Task: estimate the r2SCAN+rVV10 result for CdZn4TeSe4 (No. 119).
Answer: share of the equilibrium shape on {001} 0.4 %